formula	space group	system	functional	remark	result
VNbO₄	I4₁/a, No. 88	(001)-oriented surface, 10.1 Å thin film	DFT (r2SCAN)	-	electron affinity χ 4.46 eV
ZrTiPt₂Si₂	Pmc2₁, No. 26	-	r2SCAN+SOC	doubtful: it includes the strain energy of another functional's geometry	E_f -1.13 eV/atom
Ru₅Ni₂	R-3m, No. 166	-	PET-OMat-S (machine-learned potential)	-	V/N 13.1 Å^3/atom
Mg₃Rh₃Bi	R-3m, No. 166	substitutional Au impurity at the Bi site (AuBi), substitution level 1/4	DFT (r2SCAN)	-	a-axis lattice constant 8.863 Å; c 5.372 Å; average bond length at the dopant site (6 nearest neighbors) 2.749 Å; relative variation of the volume per atom -1.642 %